DFT results

Compound, Case, Method, Remark, "E_B(W 4f7/2) (E_F = 0, calibrated to one experimental line) [eV]", ΔBE(W 4f7/2) vs. the substrate peak [eV]
bare W(110), "surface W atom (bonded to H and 10 W, and to 2 C of the adsorbate; 0.1 Å above the adsorbate-free surface's top heavy atom) beside reacted ZnEt2 (split into C2H5Zn (on W) and C2H5 (on W)), coverage 0.88 per nm²", PBEsol ΔSCF on r2SCAN+rVV10 geometries, "its lab check passed, but had no case like this; other products may be lower", 31.36, -0.03